r2SCAN on HSE06 geometries gives B on Mg's site next to Na on Mg's site in MgO in Fm-3m (charge +1, spin 1/2, about C1 symmetry, nucleus: Na with 6 O at 2.20 to 2.28 Å, part of the defect, 2.27 Å from the atom with the most spin) (remark: the isotropic part lacks core polarization) an isotropic ²³Na hyperfine coupling a of -3.33 MHz and an axial ²³Na hyperfine coupling b (A∥ = a + 2b) of 1.92 MHz.